Simulation summary

SrCaMgSi₂O₇ (P2₁), (101̄) surface plane by r²SCAN → surface energy 1.03 J m-2
SrPdCd4 (Cmcm), (150) surface by r²SCAN → surface energy 0.63 J m-2